Ir(111) with one fcc-bound O atom per four top-layer Ir atoms (2×2 periodicity), C atom (in C9H15Pt; bonded to H, 2 C and Pt; one of 3 alike) of the adsorbed product of the step Pt(MeCp)Me3 → C9H15Pt* + H* (Pt(MeCp)Me3 dissociates at a C-H bond of the ring's methyl), coverage 0.98 per nm² | RPBE ΔSCF on r2SCAN+rVV10 geometries (remark: not checked against measurements; the product may have lower forms) | core-level C 1s binding-energy shift (relative to C bonded to H, 2 C and Pt in gaseous Pt(MeCp)Me3, 1.43, 1.43 and 2.33 Å from its heavy neighbours, after adding the adsorbate-free surface's work function) 0.12 eV
(101)-oriented α-cristobalite SiO2 with a single-silanol surface concentration of 4.9 × 10¹⁴ cm⁻², C atom (in C7H9Ru; bonded to H, 2 C and Ru; one of 4 alike) of the adsorbed product of the step O-H* + Ru(EtCp)(dmpd) → O-Ru(EtCp)* + Hdmpd (dmpd = 2,4-dimethylpentadienyl), coverage 0.61 per nm² | HSE06 ΔSCF on r2SCAN+rVV10 geometries (remark: not checked against measurements; the product may have lower forms) | core-level C 1s binding-energy shift (relative to C bonded to H, 2 C and Ru in gaseous Ru(EtCp)(dmpd), 1.42, 1.43 and 2.20 Å from its heavy neighbours) 0.57 eV
bare Ru(0001), C atom (in C2H6N; bonded to 3 H and N; one of 2 alike) of reacted W(NtBu)2(NMe2)2 (split into C10H24N3W (on Ru) and C2H6N (on Ru)), coverage 0.63 per nm² | PBEsol ΔSCF on r2SCAN+rVV10 geometries (remark: not checked against measurements; other products may be lower) | core-level C 1s binding-energy shift (relative to C bonded to 3 H and N in gaseous W(NtBu)2(NMe2)2, after adding the adsorbate-free surface's work function) -0.69 eV
RuAl(110) (clean surface), C atom (bonded to 3 H and Al) of intact adsorbed AlMe3, coverage 1.00 per nm² | PBEsol ΔSCF on r2SCAN+rVV10 geometries (remark: not checked against measurements) | ΔEB(C 1s) relative to C bound to 3 H and Al in gaseous Me3Al, after adding the work function Φ of the adsorbate-free surface -1.48 eV
(0001) surface of β-Si3N4 with NH2 and NH coverages of 6.0 and 6.0 nm⁻², C atom (in C8H8O2Ru; bonded to O and Ru; one of 2 alike) of the adsorbed product of the step Ru(chd)(CO)3 → Ru(chd)(CO)2* + CO (chd = 1,3-cyclohexadiene), coverage 0.67 per nm² | PBEsol ΔSCF on r2SCAN+rVV10 geometries (remark: not checked against measurements; the product may have lower forms) | core-level C 1s binding-energy shift (relative to C bonded to O and Ru in gaseous Ru(chd)(CO)3) -2.52 eV
hydroxylated monoclinic ZrO2(-111), with 4.5 bridging OH per nm², C atom (in C3H9Si; bonded to 3 H and Si; one of 3 alike) of reacted SiMe3Cl (split into C3H9Si (on O) and Cl (on Zr)), coverage 0.75 per nm² | r2SCAN ΔSCF on r2SCAN+rVV10 geometries (remark: not checked against measurements; other products may be lower) | C 1s core-level shift with respect to C bound to 3 H and Si in gaseous trimethylchlorosilane -1.04 eV | initial-state part of the C 1s shift (relative to C bonded to 3 H and Si in gaseous SiMe3Cl) 0.14 eV | final-state (screening) part of the C 1s shift (relative to C bonded to 3 H and Si in gaseous SiMe3Cl) -1.18 eV
Si(100)-(2×1), with one F on each dimer atom, C atom (in C5H13AlO; bonded to 3 H and C; one of 2 alike) of reacted AlMe2(OiPr) (turned into C5H13AlFO (with F from the slab, on Si)), coverage 0.85 per nm² | r2SCAN ΔSCF on r2SCAN+rVV10 geometries (remark: not checked against measurements; other products may be lower) | C 1s CLS (zero at C attached to 3 H and C in gas-phase Me2AlOiPr) 0.50 eV | initial-state part of the C 1s shift (relative to C bonded to 3 H and C in gaseous AlMe2(OiPr)) 1.83 eV | final-state (screening) part of the C 1s shift (relative to C bonded to 3 H and C in gaseous AlMe2(OiPr)) -1.33 eV
bare TiN(100), C atom (bonded to 3 H and Al, and to Ti of the surface) of intact adsorbed AlMe2Cl, coverage 0.86 per nm² | PBEsol ΔSCF on r2SCAN+rVV10 geometries (remark: not checked against measurements) | C 1s CLS (reference: C bonded to 3 H and Al in AlMe2Cl gas, WF of the adsorbate-free surface added) -2.68 eV